Q: What does DFT-HSE06 give for Zn substituting for Si in ZrNi2Si2 in I4/mmm (1 in 10)?
A: The DOS within ~0.4 eV of EF is 0.428 states/eV per atom.

Task: estimate the DFT (LDA) result for Fe7NiB4 in Amm2, #38.
Answer: DOS within ~0.4 eV of EF 0.863 states/eV per atom, spin polarization near EF -13.50 % and maximum site-projected spin moment 1.927 μ_B

Q: What does SCAN give for Al3InGa2Te6 in Cm, #8?
A: The DOS within ~0.4 eV of EF is 0.331 states/eV per atom.

Task: estimate the DFT-r2SCAN result for Rh4LiSn7 in P1, #1 (dopant pair: middle).
Answer: DOS within ~0.4 eV of EF 0.422 states/eV per atom

Task: estimate the rVV10 result for substitutional Fe on the Ni site (FeNi) in SrNiGe3 in I4mm, #107 (sublattice concentration 1/5).
Answer: DOS within ~0.4 eV of EF 0.389 states/eV per atom

Q: What does r2SCAN+SOC give for substitutional Ge on the Ga site (GeGa) in TaRuRhGa in I-4m2, #119 (sublattice concentration 1/8)?
A: The DOS within ~0.4 eV of EF is 0.305 states/eV per atom.

Task: estimate the DFT-r2SCAN result for Fe4Pt5Ni in P4/mmm, #123.
Answer: DOS within ~0.4 eV of EF 0.741 states/eV per atom, spin polarization near EF -58.88 % and maximum site-projected spin moment 3.256 μ_B

Task: estimate the vdW-DF3-opt1 result for substitutional Cu on the Pd site (CuPd) (10-fold site) in Pd5S2 in P-1, #2 (sublattice concentration 1/20) (remark: doubtful: the average over energy may be far from the value at the Fermi level itself, and can even change the other way).
Answer: DOS within ~0.4 eV of EF 0.593 states/eV per atom

Task: estimate the vdW-DF3-opt2 result for substitutional Zn on the Al site (ZnAl) in MoSi2-type Cr2Al (sublattice concentration 1/9).
Answer: DOS within ~0.4 eV of EF 0.784 states/eV per atom

Task: estimate the DFT (LDA) result for TaMoAs4 in Cm.
Answer: DOS within ~0.4 eV of EF 0.444 states/eV per atom

Task: estimate the DFT-PBEsol result for substitutional Ti on the Al site (TiAl) (next to 6 Al and 6 Co) in Co2Al5 in P63/mmc, #194 (sublattice concentration 1/20).
Answer: DOS within ~0.4 eV of EF 0.315 states/eV per atom

Task: estimate the DFT-HSE06 result for substitutional Bi on the Nb site (BiNb) in D022 NbAl3 (sublattice concentration 1/9).
Answer: DOS within ~0.4 eV of EF 0.234 states/eV per atom

Q: What does r2SCAN+SOC give for Y2Pd2Al in P4/mbm, #127?
A: The DOS within ~0.4 eV of EF is 0.598 states/eV per atom.

Q: What does OFR2 give for substitutional Sn on the In site (SnIn) in Ca2Zn2In in P4/mbm, #127 (sublattice concentration 1/6)?
A: The DOS within ~0.4 eV of EF is 0.580 states/eV per atom.

Q: What does DFT-PBEsol give for Mn2FeGeN in I4/mcm?
A: The DOS within ~0.4 eV of EF is 0.986 states/eV per atom, the spin polarization near EF is -5.74 % and the maximum site-projected spin moment is 0.476 μ_B.

Q: What does optPBE-vdW give for a neutral Au-on-Sb antisite defect (AuSb) in SrAu4Sb in F-43m, #216 (supercell size: 24 atoms)?
A: The DOS within ~0.4 eV of EF is 0.341 states/eV per atom.

Q: What does DFT-r2SCAN give for a neutral Sc interstitial (Sc_i) in Sc4AuGa3 in Pmm2, #25 (supercell size: 32 atoms)?
A: The DOS within ~0.4 eV of EF is 0.715 states/eV per atom.

Q: What does DFT-HSE06 give for CaLaAl2Si2 in C2/m, #12?
A: The DOS within ~0.4 eV of EF is 0.351 states/eV per atom.

Q: What does DFT-HSE06 give for BaAuGa in P213, #198?
A: The DOS within ~0.4 eV of EF is 0.301 states/eV per atom.

Task: estimate the rVV10 result for substitutional S on the Se site (SSe) (site 3 of 4) in Mn3Se4Te2 in P3m1, #156 (sublattice concentration 1/16).
Answer: DOS within ~0.4 eV of EF 0.625 states/eV per atom, spin polarization near EF -7.84 %, net spin magnetisation per cell 35.16 μ_B and maximum site-projected spin moment 3.106 μ_B

Task: estimate the r2SCAN+SOC result for substitutional In on the Mg site (InMg) in MgLaY in I4mm, #107 (sublattice concentration 1/9).
Answer: DOS within ~0.4 eV of EF 1.174 states/eV per atom

Q: What does DFT-r2SCAN give for a neutral C vacancy (VC) in Sc4GaC2Sb in P-6m2, #187 (supercell size: 32 atoms)?
A: The DOS within ~0.4 eV of EF is 0.413 states/eV per atom.

Q: What does DFT-HSE06 give for substitutional Mg on the In site (MgIn) (site 1 of 5) in Ba2AgIn7 in C222, #21 (sublattice concentration 1/21)?
A: The DOS within ~0.4 eV of EF is 0.340 states/eV per atom.

Task: estimate the SCAN+rVV10 result for IrCo6Ni5 in Cmmm, #65.
Answer: DOS within ~0.4 eV of EF 0.839 states/eV per atom, spin polarization near EF -56.16 % and maximum site-projected spin moment 1.992 μ_B

Task: estimate the r2SCAN+D3(BJ) result for NbW3S7Te in P3m1, #156.
Answer: DOS within ~0.4 eV of EF 0.214 states/eV per atom

Task: estimate the optB86b-vdW result for substitutional Au on the Cu site (AuCu) (site 3 of 4) in Co3Cu4 in R3m, #160 (dopant: Au, 25%).
Answer: DOS within ~0.4 eV of EF 0.789 states/eV per atom, spin polarization near EF -57.54 %, net spin magnetisation per cell 4.728 μ_B and maximum site-projected spin moment 1.622 μ_B

Q: What does DFT-HSE06 give for PdWP2 in P63/mmc?
A: The DOS within ~0.4 eV of EF is 0.177 states/eV per atom.

Q: What does DFT-PBEsol give for substitutional Na on the Ta site (NaTa) (site 1 of 3) in HfZr2Ta3N6 in P3m1, #156 (sublattice concentration 1/12)?
A: The DOS within ~0.4 eV of EF is 0.274 states/eV per atom.

Task: estimate the DFT-r2SCAN result for CdSn2As2 in R-3m, #166.
Answer: DOS within ~0.4 eV of EF 0.273 states/eV per atom

Q: What does DFT-r2SCAN give for gupeiite (Fe3Si)?
A: The DOS within ~0.4 eV of EF is 0.734 states/eV per atom, the spin polarization near EF is -42.20 % and the maximum site-projected spin moment is 2.658 μ_B.
As measured, it has an ordered moment of 2.23 μB (DO3, for Fe, D site, 8 nearest Fe neighbours, neutron diffraction).

Task: estimate the r2SCAN+rVV10 result for Ir substituting for Pt in SrPt2Cd4 in P42/mnm (1 in 8).
Answer: DOS within ~0.4 eV of EF 0.360 states/eV per atom

Q: What does r2SCAN+D3(BJ) give for ZnRu15Si16 in Fm-3m, #225?
A: The DOS within ~0.4 eV of EF is 0.194 states/eV per atom.